the gas-phase protolysis CoCl2 + HN(CH3)2 → Co(N(CH3)2)Cl + HCl
functional: ωB97X-D3(BJ)
distance between the Co and Cl atoms of the reacting bond in the first reactant: 2.09 Å
Mayer's bond order for the reacting cobalt-chlorine bond in the first-listed reactant: 1.13
q(Co) (Hirshfeld, reactant 1): 0.44 e
H–N bond length (reacting bond, second reactant): 1.01 Å
MBO of the reacting H–N bond in reactant 2: 0.98

gaseous AlCpCl, name: chloro(cyclopentadienyl)aluminium
functional: binary-encounter-Bethe (BEB) theory on G0W0 levels//ωB97X-D3(BJ)
remark: this method missed its lab check
maximum total electron ionization cross section σ_max: 18.5 Å²

amorphous InGaZnO4 surface model (OH coverage = 6.9 nm⁻²), band of the antisymmetric Sn-C stretch of CH3 bonded to Sn (2 modes per cell) at the reacting site before the step O-SnMe3* + H2O → O-SnMe2(OH)* + CH4 (earlier: SnMe4 binds at O-H and loses Me as CH4), 1.2 nm² supercell
functional: DFT-PBEsol
remark: not checked against measurements; one small patch, and a learned potential made the glass
IR band intensity per simulation cell (electric field along the surface normal): 1.3 km/mol

clean RuAl(110), surface Ru atom (bonded to 6 Al and 4 Ru, and to 2 C of the adsorbate; 0.2 Å above the adsorbate-free surface's top heavy atom; one of 2 alike) beside intact adsorbed RuCp2, coverage 1.00 × 10¹⁴ cm⁻²
functional: r2SCAN ΔSCF on r2SCAN+rVV10 geometries
remark: its lab check passed, but had no case like this; partly dissociated, with a bond stretched by over 18%; its calibration, in a metal, may not carry over; at best metastable, as a reacted form is lower
Ru 3d5/2 binding energy (referenced to the Fermi level, calibrated to one measured line): 278.97 eV

amorphous GaZnO_x (Ga/Zn = 1/2), O atom (neighbours Zn at 1.93 Å (which has 4 O), Zn at 1.95 Å (4 O), Zn at 2.00 Å (4 O), Zn at 2.13 Å (4 O)), quenched structure 1, no defects, broadening of 1 eV, energy axis shifted so the ZnO peak matches experiment
functional: r2SCAN with a full core hole
remark: such values missed their lab check; a learned potential made the glass
onset energy of the oxygen K-edge NEXAFS spectrum at the 0.25 Mb level: 532.09 eV
O K-edge XAS centroid (528–548 eV): 538.37 eV
O K-edge NEXAFS peak position (1st of 3): 533.9 eV
position of the 2nd of 3 oxygen K-edge absorption peaks: 537.1 eV
energy of the 3rd of 3 absorption maxima at the oxygen K edge: 542.4 eV

gaseous MoCl4(OiPr), name: tetrachloro(isopropoxo)molybdenum
functional: G0W0@ωB97X-D3(BJ)//ωB97X-D3(BJ)
remark: not checked against measurements
binding energy of occupied level 13, counted from the highest, with levels of like energy grouped: 13.3 eV
binding energy of occupied level 14, counted from the highest, with levels of like energy grouped: 13.7 eV
binding energy of occupied level 15, counted from the highest, with levels of like energy grouped: 13.8 eV
binding energy of occupied level 16, counted from the highest, with levels of like energy grouped: 13.9 eV
binding energy of occupied level 17, counted from the highest, with levels of like energy grouped: 14.3 eV
binding energy of occupied level 18, counted from the highest, with levels of like energy grouped: 14.4 eV

ordered Ga0.5Al0.5Sb (space group P-4m2, no. 115), Ir_Ga center, ordered alloy, chemical potentials referenced to the elemental phases
functional: DFT-HSE06
remark: a hybrid suits this metal reservoir poorly; not checked against measurements
formation energy (charge -1, Fermi level at VBM): 2.83 eV

near-interfacial O vacancy in the Al2O3/In0.5Ga0.5As(001) heterostructure (As-terminated substrate), 2.1 Å into the amorphous Al2O3 from interface 2, the lower As-terminated (001) face of In0.5Ga0.5As against Al2O3, at a site bonded to 3 Al, Fermi level at the VBM of In0.5Ga0.5As, against O2 molecules
functional: HISS
remark: one site in one model; not checked against measurements
defect formation energy E_f for q = 0: 6.21 eV

amorphous mixed oxide of indium, gallium and zinc in the atomic proportions 1:1:2, O atom (bonded to 2 In, 1 Ga and 1 Zn; 2.95 Å from the defect) at an O vacancy holding one H (charge -1; as H on metal; the missing O was bonded to 1 In, 1 Ga and 2 Zn; nearest metals In at 1.7 Å, Zn at 2.1 Å, Zn at 2.2 Å, Ga at 2.6 Å and Ga at 3.5 Å)
functional: DFT-r2SCAN
remark: not checked against measurements; a learned potential made the glass; metals trap two of the electrons, and in HSE06 such forms are almost never as stable as charge +1; without the cell's charged background, about 0.2 eV higher per unit of positive charge; with the core hole its sign may differ
initial-state O 1s binding energy relative to the average for oxygen in the defect-free film: 0.32 eV
initial-state contribution to the O 1s binding energy shift, referenced to the same atom with no defect present: 0.03 eV

Ta2C (space group P-3m1, no. 164), O bound to the C vacancy, O in 6-fold Ta coordination
functional: DFT-r2SCAN
O vibrational energy ħω (lowest of three modes, frozen host lattice): 47 meV
ħω_2 of O in the frozen host (ω_1 ≤ ω_2 ≤ ω_3): 50 meV
highest O vibrational frequency ħω in the rigid-lattice approximation: 50 meV

(101)-oriented alpha-cristobalite SiO2 with a silanol number of 4.9 OH/nm2 (all single silanols), reaction O-H* + SiMe2(OMe)2 → O-SiMe2(OMe)* + MeOH (first ligand exchange), 1.63 nm² surface cell
functional: transition-state theory on rev-vdW-DF2//r2SCAN+rVV10
remark: r2SCAN+rVV10 missed its lab check on barriers; a higher saddle may lie on the way
log10(k_f/s⁻¹) at 100 °C starting from the adsorbed pre-reaction complex: -0.9
log10(k_f/s⁻¹) at 200 °C starting from the adsorbed pre-reaction complex: 1.9
log10(k_f/s⁻¹) at 300 °C starting from the adsorbed pre-reaction complex: 3.7
log10(k_f/s⁻¹) at 400 °C starting from the adsorbed pre-reaction complex: 4.9

bare Pd(111), O atom (in OH; bonded to H, and to 3 Pd of the surface) of the adsorbed product of the step H2O → OH* + H* (H2O dissociates at a bond to H), coverage 0.95 per nm²
functional: PBEsol ΔSCF on r2SCAN+rVV10 geometries
remark: the product may have lower forms
O 1s binding energy (referenced to the Fermi level, calibrated to one measured line): 530.69 eV

Ir(111)-(2×2) with 0.25 ML of O in fcc sites, Cl atom (bonded to W; Cl-W 2.30 Å) of intact adsorbed WOCl4, coverage 0.98 × 10¹⁴ cm⁻²
functional: r2SCAN ΔSCF on r2SCAN+rVV10 geometries
remark: its lab check passed, but had no case like this; partly dissociated, with a bond stretched by over 18%; at best metastable, as a reacted form is lower; a bond of the surface opens
Cl 2p3/2 binding energy (referenced to the Fermi level, calibrated to one measured line): 197.63 eV

substrate-free ZrO2 film 6 cation layers thick, cut parallel to the (111) plane of the monoclinic P21/c crystal, bare slab, 1 Sr_Zr + 1 V_O per 49 Å² cell, Sr in the middle layers
functional: LDA on r2SCAN+rVV10 geometries
remark: not checked against measurements
dopant solution energy (rocksalt SrO consumed, monoclinic ZrO2 formed): 1.355 eV per Sr
absolute change in vacuum-level offset upon doping: 0.28 eV

amorphous SrTiO3, reaction Ti-O + H2 → Ti-H + H-O of one molecule with one Ti-O bond, at one 1.79 Å bond picked for a low transition state, with the attacked Ti bonded to 5 O, and the leaving O to 1 Ti and 3 Sr at angles of 108°, 119° and 131° to the bond
functional: rev-vdW-DF2 on r2SCAN+rVV10 geometries
remark: barely checked against measurements; a learned potential made the glass; other bonds change too; probably about 0.2 eV too low, to judge by coupled cluster on molecules; the search is unsure in glasses with a metal; reducing the cations instead may be far more favourable; includes the molecule's move from another atom, where it may react more easily; the attacked bond doesn't fully break
activation energy E_a from the lowest-energy pre-reaction state at the bond: 0.43 eV

amorphous InZnO_x (In/Zn = 1/5), Zn atom (with a share of the trapped electrons; neighbours O at 1.97, 1.98 and 2.09 Å; nearest metal Zn at 2.59 Å; 1.48 Å from the defect) at an O vacancy with one H 2.3 Å away (charge -1; as H on metal; the missing O was bonded to 1 In and 4 Zn; the metals nearest to the vacant site are Zn at 1.5 Å, Zn at 1.7 Å, Zn at 2.0 Å, Zn at 2.4 Å and In at 2.4 Å)
functional: DFT-r2SCAN
remark: a learned potential made the glass; it may ionize in a larger cell; metals trap two of the electrons, and in HSE06 such forms are almost never as stable as charge +1
change in atomic-sphere s occupancy Δn_s (same atom, with the defect minus without): 0.05